DFT results

| crystal | system | functional | remark | adsorption energy of the reacted state relative to the gas-phase molecule (negative if exothermic) [eV] |
|---|---|---|---|---|
| InMe3 adsorbed on Si(111), with one Cl on each top Si atom | coverage 0.87 per nm², reacted: split into InC2H6Cl (with Cl from the surface, unbound) and CH3 (on Si), 1 In-C bond opened | ωB97M-V//r²SCAN+rVV10 | not checked against measurements; other products may be lower | -1.54 |